According to DFT-r2SCAN, an O atom (bonded to 3 In; 3.14 Å from the defect) at an O vacancy (charge +2; the missing O was bonded to 2 In, 1 Ga and 1 Zn; nearest metals Ga at 2.1 Å, In at 2.2 Å, In at 2.7 Å, Zn at 2.9 Å and Ga at 3.1 Å) in reduced-density amorphous InGaZnO4 (ρ = 4.75 g cm⁻³) (remark: such values missed their lab check; a learned potential made the glass; includes a lasting rearrangement of the glass) has a ¹⁷O quadrupole coupling C_Q (eQV_zz/h) of 5.58 MHz and an asymmetry parameter η of the electric field gradient tensor of 0.87.

At the ωB97M-V//ωB97X-D3(BJ) level, gaseous IO (name: iodine monoxide) shows an oxygen 2p content of the orbital vacated by vertical electron removal of 50 %, an iodine 5p content of the orbital vacated by vertical electron removal of 49 % and an rms radius of the hole orbital for vertical ionization of 1.6 Å.